DFT results

With GGA-PBEsol, we obtain for CdIn5Ga2As6Sb2 (Cm) (middle pair) (remark: doubtful) a pair interaction energy (negative = attractive) of 0.014 eV.